Calculated properties

HSE06+SOC run on Se3 Y2 in C2/m finished: equilibrium electron-hole pair density of the undoped crystal at 900 K = 7.3e+14 per cm³
r²SCAN+SOC run on Ge1 Ir1 P1 in Pmn2_1 (remark: The undoped crystal's own electrons and holes change the coefficient by 10 μV/K or more up to 10¹⁸ per cm³ at 300 K, up to 10¹⁹ at 600 K and up to 10²⁰ at 900 K, and the second set's often at heavier doping and lower temperature too. Those values hang on the gap, and on giving electrons and holes the same relaxation time. r2SCAN usually makes a gap too narrow. HSE06 gives these bands a gap of 0.45 eV) finished: equilibrium electron-hole pair density of the undoped crystal at 300 K = 5.5e+17 per cm³, equilibrium electron-hole pair density of the undoped crystal at 600 K = 9.8e+18 per cm³, equilibrium electron-hole pair density of the undoped crystal at 900 K = 4.4e+19 per cm³
r²SCAN+SOC run on Sn3GeTe4 in R3m (remark: The undoped crystal's own electrons and holes change the coefficient by 10 μV/K or more up to 10¹⁸ per cm³ at 300 K, up to 10¹⁹ at 600 K and up to 10¹⁹ at 900 K, and the second set's often at heavier doping and lower temperature too. Those values hang on the gap, and on giving electrons and holes the same relaxation time. r2SCAN usually makes a gap too narrow. HSE06 gives these bands a gap of 0.17 eV) finished: equilibrium electron-hole pair density of the undoped crystal at 300 K = 2.6e+17 per cm³, equilibrium electron-hole pair density of the undoped crystal at 600 K = 2.9e+18 per cm³, equilibrium electron-hole pair density of the undoped crystal at 900 K = 1.3e+19 per cm³
HSE06+SOC run on Cu2 Mo1 Se4 in I-42m finished: equilibrium electron-hole pair density of the undoped crystal at 900 K = 2.7e+16 per cm³
HSE06+SOC run on As1 Au1 Sn1 in C2 finished: equilibrium electron-hole pair density of the undoped crystal at 300 K = 2.9e+17 per cm³, equilibrium electron-hole pair density of the undoped crystal at 600 K = 5.1e+18 per cm³, equilibrium electron-hole pair density of the undoped crystal at 900 K = 2.2e+19 per cm³
HSE06+SOC run on La1 P7 in P2_1/c finished: equilibrium electron-hole pair density of the undoped crystal at 900 K = 4.6e+16 per cm³
r²SCAN+SOC run on S1 Se1 Sn1 Sr1 in Pmm2 (remark: The undoped crystal's own electrons and holes change the coefficient by 10 μV/K or more up to 10¹⁸ per cm³ at 600 K and up to 10¹⁹ at 900 K, and the second set's often at heavier doping and lower temperature too. Those values hang on the gap, and on giving electrons and holes the same relaxation time. r2SCAN usually makes a gap too narrow. HSE06 gives these bands a gap of 0.47 eV) finished: equilibrium electron-hole pair density of the undoped crystal at 300 K = 6.3e+15 per cm³, equilibrium electron-hole pair density of the undoped crystal at 600 K = 4.7e+17 per cm³, equilibrium electron-hole pair density of the undoped crystal at 900 K = 2.9e+18 per cm³
HSE06+SOC run on HfGeSe in P4/nmm finished: equilibrium electron-hole pair density of the undoped crystal at 300 K = 1.5e+20 per cm³, equilibrium electron-hole pair density of the undoped crystal at 600 K = 2.3e+20 per cm³, equilibrium electron-hole pair density of the undoped crystal at 900 K = 3.5e+20 per cm³
r²SCAN+SOC run on Ca1 La2 N6 Ta2 in I4/mmm (remark: The undoped crystal's own electrons and holes change the coefficient by 10 μV/K or more up to 10¹⁸ per cm³ at 300 K, up to 10¹⁹ at 600 K and up to 10²⁰ at 900 K, and the second set's often at heavier doping and lower temperature too. Those values, of which some even have their sign reversed, hang on the gap, and on giving electrons and holes the same relaxation time. r2SCAN usually makes a gap too narrow. HSE06 gives these bands a gap of 0.78 eV) finished: equilibrium electron-hole pair density of the undoped crystal at 300 K = 9.7e+16 per cm³, equilibrium electron-hole pair density of the undoped crystal at 600 K = 3.8e+18 per cm³, equilibrium electron-hole pair density of the undoped crystal at 900 K = 1.7e+19 per cm³
r²SCAN+SOC run on H4 Li3 Rh1 in Cmcm (remark: The undoped crystal's own electrons and holes change the coefficient by 10 μV/K or more up to 10¹⁹ per cm³ at 600 K and up to 10²⁰ at 900 K, and the second set's often at heavier doping and lower temperature too. Those values, of which some even have their sign reversed, hang on the gap, and on giving electrons and holes the same relaxation time. r2SCAN usually makes a gap too narrow. HSE06 gives these bands a gap of 1.00 eV) finished: equilibrium electron-hole pair density of the undoped crystal at 300 K = 2.8e+15 per cm³, equilibrium electron-hole pair density of the undoped crystal at 600 K = 1.2e+18 per cm³, equilibrium electron-hole pair density of the undoped crystal at 900 K = 1.2e+19 per cm³
r²SCAN+SOC run on WAl5 in P6322 (remark: The undoped crystal's own electrons and holes change the coefficient by 10 μV/K or more up to 10²¹ per cm³ at 300 K, up to 10²¹ at 600 K and up to 10²¹ at 900 K, and the second set's often at heavier doping and lower temperature too. Those values, of which some even have their sign reversed, hang on the overlap, and on giving electrons and holes the same relaxation time. HSE06 gives these bands no gap) finished: equilibrium electron-hole pair density of the undoped crystal at 300 K = 2.9e+21 per cm³, equilibrium electron-hole pair density of the undoped crystal at 600 K = 3e+21 per cm³, equilibrium electron-hole pair density of the undoped crystal at 900 K = 3e+21 per cm³
HSE06+SOC run on Cd2SnSiAs4 in I-4 finished: equilibrium electron-hole pair density of the undoped crystal at 600 K = 1.4e+15 per cm³, equilibrium electron-hole pair density of the undoped crystal at 900 K = 5.5e+16 per cm³
HSE06+SOC run on La3Ta2N5Se2 in I4/mmm finished: equilibrium electron-hole pair density of the undoped crystal at 600 K = 3.3e+16 per cm³, equilibrium electron-hole pair density of the undoped crystal at 900 K = 6.4e+17 per cm³
r²SCAN+SOC run on CaIr2P2 in P3221 (remark: The undoped crystal's own electrons and holes change the coefficient by 10 μV/K or more up to 10¹⁸ per cm³ at 300 K, up to 10²⁰ at 600 K and up to 10²⁰ at 900 K, and the second set's often at heavier doping and lower temperature too. Those values, of which some even have their sign reversed, hang on the gap, and on giving electrons and holes the same relaxation time. r2SCAN usually makes a gap too narrow. HSE06 gives these bands a gap of 0.57 eV) finished: equilibrium electron-hole pair density of the undoped crystal at 300 K = 1e+17 per cm³, equilibrium electron-hole pair density of the undoped crystal at 600 K = 1.1e+19 per cm³, equilibrium electron-hole pair density of the undoped crystal at 900 K = 6.9e+19 per cm³
HSE06+SOC run on ordered Hg0.5Cd0.5S in Pmn2_1 finished: equilibrium electron-hole pair density of the undoped crystal at 900 K = 1.3e+16 per cm³
r²SCAN+SOC run on ordered Hf0.25Zr0.75S2 in R-3m (remark: The undoped crystal's own electrons and holes change the coefficient by 10 μV/K or more up to 10¹⁸ per cm³ at 900 K, and the second set's often at heavier doping and lower temperature too. Those values hang on the gap, and on giving electrons and holes the same relaxation time. r2SCAN usually makes a gap too narrow. HSE06 gives these bands a gap of 1.60 eV) finished: equilibrium electron-hole pair density of the undoped crystal at 600 K = 3.5e+15 per cm³, equilibrium electron-hole pair density of the undoped crystal at 900 K = 2.4e+17 per cm³
r²SCAN+SOC run on As4 Pd4 Zr3 in Pm (remark: The undoped crystal's own electrons and holes change the coefficient by 10 μV/K or more up to 10²⁰ per cm³ at 300 K, up to 10²¹ at 600 K and up to 10²¹ at 900 K, and the second set's often at heavier doping and lower temperature too. Those values, of which some even have their sign reversed, hang on the overlap, and on giving electrons and holes the same relaxation time. r2SCAN can close a real gap. HSE06 gives these bands no gap) finished: equilibrium electron-hole pair density of the undoped crystal at 300 K = 2.9e+20 per cm³, equilibrium electron-hole pair density of the undoped crystal at 600 K = 3.5e+20 per cm³, equilibrium electron-hole pair density of the undoped crystal at 900 K = 4.7e+20 per cm³
r²SCAN+SOC run on Ba1 O8 P2 Pd1 in C2/m (remark: The undoped crystal's own electrons and holes change the coefficient by 10 μV/K or more up to 10¹⁸ per cm³ at 900 K, and the second set's often at heavier doping and lower temperature too. Those values hang on the gap, and on giving electrons and holes the same relaxation time. r2SCAN usually makes a gap too narrow. HSE06 gives these bands a gap of 2.62 eV) finished: equilibrium electron-hole pair density of the undoped crystal at 600 K = 2.6e+15 per cm³, equilibrium electron-hole pair density of the undoped crystal at 900 K = 2.9e+17 per cm³
HSE06+SOC run on Cl2 Hg3 O2 in P2_1/c finished: equilibrium electron-hole pair density of the undoped crystal at 900 K = 3.5e+16 per cm³
HSE06+SOC run on Ir4 Si5 in P2_1/m finished: equilibrium electron-hole pair density of the undoped crystal at 300 K = 5.5e+21 per cm³, equilibrium electron-hole pair density of the undoped crystal at 600 K = 5.5e+21 per cm³, equilibrium electron-hole pair density of the undoped crystal at 900 K = 5.5e+21 per cm³
r²SCAN+SOC run on Mg2 N2 Zn1 in I4/mmm (remark: The undoped crystal's own electrons and holes change the coefficient by 10 μV/K or more up to 10¹⁸ per cm³ at 600 K and up to 10¹⁹ at 900 K, and the second set's often at heavier doping and lower temperature too. Those values, of which some even have their sign reversed, hang on the gap, and on giving electrons and holes the same relaxation time. r2SCAN usually makes a gap too narrow. HSE06 gives these bands a gap of 1.33 eV) finished: equilibrium electron-hole pair density of the undoped crystal at 600 K = 2.1e+17 per cm³, equilibrium electron-hole pair density of the undoped crystal at 900 K = 4.1e+18 per cm³
HSE06+SOC run on S4 Y2 Zn1 in Fd-3m finished: equilibrium electron-hole pair density of the undoped crystal at 900 K = 2.6e+15 per cm³
HSE06+SOC run on LaPt2B in P6222 finished: equilibrium electron-hole pair density of the undoped crystal at 300 K = 1.2e+21 per cm³, equilibrium electron-hole pair density of the undoped crystal at 600 K = 1.3e+21 per cm³, equilibrium electron-hole pair density of the undoped crystal at 900 K = 1.4e+21 per cm³
r²SCAN+SOC run on C1 Rh3 Y1 in Pm-3m (remark: The undoped crystal's own electrons and holes change the coefficient by 10 μV/K or more up to 10²⁰ per cm³ at 300 K, up to 10²¹ at 600 K and up to 10²¹ at 900 K, and the second set's often at heavier doping and lower temperature too. Those values, of which some even have their sign reversed, hang on the overlap, and on giving electrons and holes the same relaxation time. r2SCAN can close a real gap. HSE06 gives these bands no gap) finished: equilibrium electron-hole pair density of the undoped crystal at 300 K = 6.2e+20 per cm³, equilibrium electron-hole pair density of the undoped crystal at 600 K = 6.6e+20 per cm³, equilibrium electron-hole pair density of the undoped crystal at 900 K = 8e+20 per cm³